When a neutral Mn antisite on the Zn site (Mn_Zn) in Mn2ZnC in P6_3/mmc, #194 (32-site supercell) is calculated with GGA-PBEsol, the D(E) averaged from about 0.4 eV below to about 0.4 eV above EF is 0.828 states/eV per atom, the electron spin polarization in an energy window around EF is 13.65 % and the total spin magnetic moment of the cell is 31.77 μB.

We ran DFT-LDA on Ta3V3Pt2 in R32, #155 and found that its D(E) averaged from about 0.4 eV below to about 0.4 eV above EF is 1.169 states/eV per atom.

When Hf6PdRhCo2Cu2Al6 in P-6, #174 is calculated with v2-sregTM (remark: doubtful: the average over energy may be far from the value at the Fermi level itself, and can even change the other way), the D(E) averaged from about 0.4 eV below to about 0.4 eV above EF is 0.401 states/eV per atom.

We ran r²SCAN on a Mn-for-Al substitution (Mn_Al) in PdAl2 in Fm-3m, #225 (1 out of 32) (remark: doubtful) and found that its D(E) averaged from about 0.4 eV below to about 0.4 eV above EF is 0.348 states/eV per atom.

When Sn substituting for Ag in L12 Pt3Ag in Pm-3m (1 in 8) is calculated with r²SCAN, the D(E) averaged from about 0.4 eV below to about 0.4 eV above EF is 0.796 states/eV per atom.

When a W-for-Cr substitution (W_Cr) in beta-chromium heminitride in P-31m, #162 (1 out of 18) is calculated with vdW-DF-cx, the D(E) averaged from about 0.4 eV below to about 0.4 eV above EF is 1.032 states/eV per atom.

We ran BEEF-vdW on an In-for-Ta substitution (In_Ta) (7-fold site) in Ta3B4 in Immm, #71 (1 out of 15) and found that its D(E) averaged from about 0.4 eV below to about 0.4 eV above EF is 0.251 states/eV per atom.

We ran r²SCAN on Ta3MoAs4P4 in Cm and found that its D(E) averaged from about 0.4 eV below to about 0.4 eV above EF is 0.274 states/eV per atom.

We ran r2SCAN+SOC on a Mo-for-vanadium substitution (Mo_V) in A15 V3Pt in Pm-3n, #223 (1 out of 24) and found that its D(E) averaged from about 0.4 eV below to about 0.4 eV above EF is 1.139 states/eV per atom.

We ran r2SCAN+SOC on K substituting for Ba in BaIrGa6 in P4/mmm (1 in 4) and found that its D(E) averaged from about 0.4 eV below to about 0.4 eV above EF is 0.378 states/eV per atom.

When an In-for-Fe substitution (In_Fe) in Ba3UFeSe6 in R-3c, #167 (1 out of 4) is calculated with r²SCAN (remark: not the ground state), the D(E) averaged from about 0.4 eV below to about 0.4 eV above EF is 0.307 states/eV per atom, the electron spin polarization in an energy window around EF is 75.64 %, the total spin magnetic moment of the cell is 21 μB and the maximum local spin moment is 3.467 μB.

When a Cr-for-Fe substitution (Cr_Fe) (next to 8 Fe and 4 Ni) in MnFe6Pt2Ni in P4mm, #99 (4.17% Cr substitution) is calculated with GGA-PBEsol (remark: doubtful), the D(E) averaged from about 0.4 eV below to about 0.4 eV above EF is 1.071 states/eV per atom, the electron spin polarization in an energy window around EF is -24.48 %, the total spin magnetic moment of the cell is 55.64 μB and the maximum local spin moment is 2.889 μB.